Computed values

Bi2O2Se (I4/mmm), (101) surface, 11.1 Å slab
functional: HSE06+D3(BJ)
IP: 5.05 eV
measured: Bi2O2Se (I4/mmm): ionisation energy = 5.1 eV (n-type, valence band level)

Bi3SbTe6 (Pm), free-standing 2D crystal, N = 2 layers
functional: revPBE+D3
theoretical direct gap E_g,dir: 0.605 eV

calcium nickel hydride Ca2NiH4 (Cmmm), Pb atom occupying a Ca lattice site, site fraction 1/8
functional: r²SCAN
remark: doubtful: it includes the strain energy of another functional's geometry
substitution energy E_sub: 1.30 eV

ZrHfSe2Te2 (Pm), free-standing 2D crystal, thickness 1 layer
functional: optB88-vdW
E_vac − E_F: 4.45 eV